First-principles data

Calculations on Ni₄Zn₃In in R3̄m with r2SCAN (remark: elastically unstable) yield a C11 of 258 GPa, a C12 of 121 GPa, a C13 of 104 GPa, a C33 of 241 GPa, a C44 of 33.5 GPa and a C14 of -51.3 GPa.

Calculations on MgPtF₆ in R3̄ with r2SCAN yield a C15 of 1.8 GPa.

Calculations on ZrIrGa2 in Cmcm with r2SCAN yield a C44 of 69.7 GPa, a C55 of 107 GPa and a C66 of 47.4 GPa.

Calculations on Fe₃Al₅O₁₂ in C2/m with r2SCAN+U yield a C46 of -30.0 GPa.